Simulation summary

Formula  Symmetry  System  Functional  Ballistic conductance per area (across the (001) plane) [×10¹⁵ S/m²]  Ballistic conductance per area (across the (100) plane) [×10¹⁵ S/m²]  Ballistic conductance per area (across the (110) plane) [×10¹⁵ S/m²]  Ballistic conductance per area (across the (101) plane) [×10¹⁵ S/m²]  Ballistic conductance per area (across the (111) plane) [×10¹⁵ S/m²]
In$_{3}$Zr  I4/mmm, #139  r2SCAN structure  GGA-PBEsol  0.245  0.385  0.389  0.380  0.385